We ran PBEsol on a sheet of Ti2Sn2S7Se (+3.2% uniaxial strain along a shortest lattice vector) and found that its density of states within about 0.2 eV of the Fermi energy is 0.150 states/eV per atom and its σ_2D (uniaxial, tensile positive) is 1.855 N/m.
We ran PBE on LuOs2Si2 in I4/mmm (constrained to the LaOs2Si2 lattice) and found that its density of states within about 0.2 eV of the Fermi energy is 0.647 states/eV per atom, its direction-averaged ω_p is 4.325 eV, its in-plane Drude plasma frequency is 4.017 eV, its c-axis Drude plasma frequency is 4.884 eV, its product of resistivity and electron mean free path, averaged over directions is 12.72 10⁻¹⁶ Ω m² and its bulk resistivity × MFP, basal plane is 14.66 10⁻¹⁶ Ω m².
We ran PBE on MnVO2S2 in Pm (at p = 12 GPa) and found that its density of states within about 0.2 eV of the Fermi energy is 0.576 states/eV per atom, its near-E_F spin polarization is -40.92 % and its largest local spin magnetic moment μ_spin is 1.928 Bohr magnetons.
When LaTiAl2O6 in R32 (constrained to the LaYAl2O6 lattice) is calculated with r2SCAN, the density of states within about 0.2 eV of the Fermi energy is 0.277 states/eV per atom, the near-E_F spin polarization is 100 % and the largest local spin magnetic moment μ_spin is 0.783 Bohr magnetons.
We ran r2SCAN+rVV10 on CuAlO2 in P4mm and found that its density of states within about 0.2 eV of the Fermi energy is 0.221 states/eV per atom and its mean Fermi velocity ⟨v_F⟩ is 1.730 10⁵ m/s.
We ran PBEsol on Cs2LiAsI6 in P4/mmm ((001) in-plane biaxial strain of +2%) and found that its density of states within about 0.2 eV of the Fermi energy is 0.388 states/eV per atom, its strain energy E_s is 3.709 meV per atom and its average in-plane stress (tensile positive) is 0.757 GPa.
We ran AM05 on delta-Ni3Sb and found that its density of states within about 0.2 eV of the Fermi energy is 0.722 states/eV per atom.
When Ba2Ag2CS in P-6m2 is calculated with LAK (remark: doubtful), the density of states within about 0.2 eV of the Fermi energy is 0.072 states/eV per atom.